First-principles data

Task: estimate the DFT (r2SCAN) result for an O atom (neighbours Ga at 1.88 Å (which has 5 O), Zn at 1.95 Å (4 O), In at 2.11 Å (6 O); 2.21 Å from the defect) at an O vacancy (charge +2; the missing O was bonded to 1 In and 2 Ga; nearest metals Ga at 2.1 Å, Ga at 2.2 Å, In at 2.8 Å, In at 3.4 Å and In at 3.5 Å) in non-crystalline In–Ga–Zn oxide with [In]:[Ga]:[Zn] = 3:1:1 (remark: such values missed their lab check; a learned potential made the glass).
Answer: C_Q(¹⁷O) -3.04 MHz and η (EFG) 0.77

Q: What does DFT (r2SCAN) give for an O atom (bonded to 3 In and 1 Ga; 3.62 Å from the defect) at an O vacancy with one H 2.1 Å away (charge -1; as H on metal; the missing O was bonded to 2 In and 1 Ga; the metals nearest to the vacant site are Ga at 1.5 Å, In at 1.7 Å, In at 2.3 Å, Ga at 3.8 Å and In at 3.9 Å) in non-crystalline In–Ga–Zn oxide with [In]:[Ga]:[Zn] = 2:1:1 (remark: such values missed their lab check; a learned potential made the glass; metals trap two of the electrons, and in HSE06 such forms are almost never as stable as charge +1)?
A: The C_Q(¹⁷O) is 2.92 MHz and the η (EFG) is 0.76.